Computed values

Task: estimate the r2SCAN+rVV10 result for Ti₆O (space group No. 162).
Answer: net spin moment 0.00 μ_B/atom